DFT results

ordered AuGa1.5Al0.5 [P-4m2] by r²SCAN -> interband ε2 (3 eV) 15, interband ε2 (5 eV) 4.5
Zr5GaBi3 [P63/mcm] by r²SCAN -> interband ε2 (3 eV) 15, interband ε2 (5 eV) 14
Cu4In [I4/m] by r²SCAN -> interband ε2 (0.5 eV) 16, interband ε2 (0.75 eV) 4.9, interband ε2 (1 eV) 2.2, interband ε2 (1.25 eV) 1.2, interband ε2 (1.5 eV) 0.82, interband ε2 (2 eV) 0.97
Sr2HfPd3Sb4 [P-4m2] by r²SCAN -> interband ε2 (0.5 eV) 21, interband ε2 (0.75 eV) 11, interband ε2 (1 eV) 11, interband ε2 (1.25 eV) 10, interband ε2 (1.5 eV) 9.4, interband ε2 (2 eV) 11
La2AgBi4 [P-4m2] by r²SCAN+rVV10 -> interband ε2 (3 eV) 15, interband ε2 (5 eV) 7.6
Pd4Au4In [I4/mmm] by r²SCAN -> interband ε2 (3 eV) 10, interband ε2 (5 eV) 5.4
Ba2AuZnGe2 [P-6m2] by r²SCAN -> interband ε2 (3 eV) 6.5, interband ε2 (5 eV) 7.2
Sc5Mg2 [I4/mmm] by r²SCAN -> interband ε2 (3 eV) 12, interband ε2 (5 eV) 3.3
La5PTe5 [C2/m] by r²SCAN+rVV10 -> interband ε2 (0.5 eV) 2.8, interband ε2 (0.75 eV) 5.7, interband ε2 (1 eV) 4.2, interband ε2 (1.25 eV) 1.7, interband ε2 (1.5 eV) 0.90, interband ε2 (2 eV) 2.3
Au2AlSn [P21/m] by r²SCAN -> interband ε2 (3 eV) 12, interband ε2 (5 eV) 4.3
Mo3Se4 [R-3] by r²SCAN -> interband ε2 (0.5 eV) 35, interband ε2 (0.75 eV) 15, interband ε2 (1 eV) 7.7, interband ε2 (1.25 eV) 5.7, interband ε2 (1.5 eV) 4.1, interband ε2 (2 eV) 13
Zr6MoPd [I4/mmm] by r²SCAN -> interband ε2 (3 eV) 16, interband ε2 (5 eV) 9.4
PdAl7 [Cmcm] by r²SCAN -> interband ε2 (0.5 eV) 216, interband ε2 (0.75 eV) 174, interband ε2 (1 eV) 122, interband ε2 (1.25 eV) 80, interband ε2 (1.5 eV) 51, interband ε2 (2 eV) 25
MnCo2PtN [P4/mmm] by r²SCAN -> interband ε2 (0.5 eV) 28, interband ε2 (0.75 eV) 32, interband ε2 (1 eV) 35, interband ε2 (1.25 eV) 29, interband ε2 (1.5 eV) 24, interband ε2 (2 eV) 20
La2Mg4RuCu [Amm2] by r²SCAN -> interband ε2 (0.5 eV) 78, interband ε2 (0.75 eV) 44, interband ε2 (1 eV) 33, interband ε2 (1.25 eV) 26, interband ε2 (1.5 eV) 23, interband ε2 (2 eV) 18
Ba2Pt8P [Amm2] by r²SCAN -> interband ε2 (3 eV) 14, interband ε2 (5 eV) 6.1
Sc3Hf4ZrN8 [R-3m] by r²SCAN -> interband ε2 (0.5 eV) 34, interband ε2 (0.75 eV) 9.1, interband ε2 (1 eV) 3.5, interband ε2 (1.25 eV) 1.8, interband ε2 (1.5 eV) 0.97, interband ε2 (2 eV) 0.41
MoCo8 [I4/mmm] by r²SCAN -> interband ε2 (0.5 eV) 83, interband ε2 (0.75 eV) 61, interband ε2 (1 eV) 43, interband ε2 (1.25 eV) 39, interband ε2 (1.5 eV) 41, interband ε2 (2 eV) 33
HfV2H4 [I4_1/a] by r²SCAN -> interband ε2 (3 eV) 13, interband ε2 (5 eV) 6.0
Cu2AsTe4 [P-42m] by r²SCAN+rVV10 -> interband ε2 (3 eV) 7.5, interband ε2 (5 eV) 8.6
ScHfIr4Si2 [Amm2] by r²SCAN -> interband ε2 (3 eV) 15, interband ε2 (5 eV) 8.9
Rh2Zn2Ga [P4/mbm] by r²SCAN -> interband ε2 (0.5 eV) 12, interband ε2 (0.75 eV) 10, interband ε2 (1 eV) 9.2, interband ε2 (1.25 eV) 10, interband ε2 (1.5 eV) 18, interband ε2 (2 eV) 14
Ba2RhCu [Amm2] by r²SCAN -> interband ε2 (3 eV) 10, interband ε2 (5 eV) 3.6
BiSn4Se5 [I4] by r²SCAN+rVV10 -> interband ε2 (3 eV) 18, interband ε2 (5 eV) 4.2